Computed values

Bi2P4O13 [C2/c] / DFT (r2SCAN) / Pugh's ratio B/G 1.43 / speed of longitudinal sound waves 4.59 km s⁻¹ / v_t 2.76 km s⁻¹ / v_m 3.05 km s⁻¹ / θ_D 378 K / κ_ph,min 0.97 W m⁻¹ K⁻¹
RuAgLiCl6 [No. 163] / hybrid DFT (HSE06) / theoretical direct gap E_g^dir 1.44 eV
SnScCa [No. 62] / DFT (r2SCAN) / site-projected magnetic moment of Ca 0.08 μB / site-projected magnetic moment of Sc 0.52 μB / site-projected magnetic moment of Sn -0.04 μB
MgZn2MnO4 [I-42m] / r2SCAN+U / cell volume per atom 12.2 A^3/atom
MnBaBr6 [No. 15] / r2SCAN+U+rVV10 shifted to the HSE06 gap / n (E ∥ b, λ = 589 nm) 1.08 / index of refraction at 5° to the a-axis for a wavelength of 589 nm 1.49 / refractive index at 589 nm nearly normal to the ab plane 1.65
Ni2InGeO6 [P1] / r2SCAN+U / electron mass 6° off the c-axis 2.1 mₑ / electron effective mass at 12° from the a axis 6.1 mₑ / m_e* at 10° from the (010) plane normal 30 mₑ
Ta3Ti2B6 [No. 65] / DFT (r2SCAN) / real permittivity ε′ at 633 nm 1.8 / optical dielectric constant (imaginary part, 633 nm) 23
CuPd6Nb [No. 123] / DFT (r2SCAN) / cell volume per atom 14.8 A^3/atom
VTiB4 [No. 191] / DFT (r2SCAN) / elastic constant C11 692 GPa / elastic constant C12 97.9 GPa / elastic constant C13 114 GPa / elastic constant C33 487 GPa / elastic constant C44 256 GPa
Rh3CaP2 [No. 12] / DFT (r2SCAN) / maximum ρλ over the transport axes 105 ×10⁻¹⁶ Ω m²
RbPbPS4 [Pnma] / DFT (r2SCAN) / r2SCAN band gap before spin-orbit correction 2.75 eV
ScY [No. 51] / DFT (r2SCAN) / plasma energy 2.72 eV / Fermi-surface rms average of v_F 3.12 ×10⁵ m/s / interconnect figure of merit ρλ 21.8 ×10⁻¹⁶ Ω m² / smallest principal plasma frequency 2.13 eV / ω_p,max 3.40 eV / resistivity–mean free path product along the best axis 14.9 ×10⁻¹⁶ Ω m²